Calculated properties

Within HSE06@PBE, Si2GeO6 in C222 (+3% biaxial strain in the (001) plane) is found to have a calculated band gap of 6.23 eV.